Calculated properties

Calculations on monoclinic Ti5Te6Se2 [C2/m] with r2SCAN+rVV10 yield a net magnetic moment of 0.00 μB per atom.